First-principles data

Pt₂AgAu in No. 10 was studied in SOGGA, where its theoretical band gap equals 0.00 eV.

Cd₄STe₃ in No. 156 was studied in MS1, where its E_form equals -0.47 eV/atom.

GePTe₃ in No. 148 (+3% biaxial strain in the (0001) plane) was studied in DFT-LDA (remark: without LO-TO splitting), where its maximum zone-center phonon frequency (no LO-TO splitting) equals 293 cm⁻¹.

RbCdP in No. 194 was studied in r2SCAN meta-GGA (remark: without LO-TO splitting), where its maximum zone-center phonon frequency (no LO-TO splitting) equals 267 cm⁻¹.